DFT (PBE) run on GaRh2 (I4/mmm, tetragonal) finished: density ρ = 10.82 g/cm3, energy above the lowest-energy combination of other phases = 76 meV per atom, cohesive energy per atom = 5.06 eV/atom, DOS at E_F = 1.38 per eV per atom